DFT results

crystal, symmetry, system, theory, remark, loss of lattice thermal conductivity (LTC) at 300 K [%], increase in thermal resistivity at 300 K [m K/kW]
β-SiC, -, "Si-site W (WSi), neutral, 2 unpaired electrons, 1e20 defects/cm³", HSE06 (partly with r²SCAN force constants) + T-matrix and Boltzmann transport, "the same calculation in r2SCAN missed its lab check; leaves out scattering by the defect's spin or reorientation; from a small supercell, whose images affect the defect strongly", 66, 3.6
ZnTe, -, "Zn-site Sn (SnZn), neutral, Sn relaxed off the site, like an interstitial beside a vacancy, 1e20 defects/cm³", HSE06 (partly with r²SCAN force constants) + T-matrix and Boltzmann transport, the same calculation in r2SCAN missed its lab check, 55, 69
beta-Ga2O3, C2/m, "interstitial P, charge +5, no free-carrier scattering, 1e20 defects/cm³, averaged over directions", PBEsol (partly with r²SCAN force constants) + T-matrix and Boltzmann transport, "the same calculation in r2SCAN missed its lab check on dopants that give free carriers; the defect's scattering is probably a little low; probably a little high, from the phonon mesh; rough, as a distortion around the defect is nearly unstable", 53, 67
GaN, -, "Ta at an interstitial site (Ta_i), charge +3, no free-carrier scattering, 1e20 defects/cm³, averaged over directions", HSE06 (partly with r²SCAN force constants) + T-matrix and Boltzmann transport, "the same calculation in r2SCAN missed its lab check on dopants that give free carriers; the defect's scattering is probably a little low; rough, as a distortion around the defect is nearly unstable", 82, 19
bixbyite In2O3, Ia-3, "interstitial Ni, charge +2, 2 unpaired electrons, no free-carrier scattering, 1e20 defects/cm³", HSE06 (partly with r²SCAN force constants) + T-matrix and Boltzmann transport, the same calculation in r2SCAN missed its lab check on dopants that give free carriers; the defect's scattering is probably a little low; leaves out scattering by the defect's spin or reorientation, 15, 14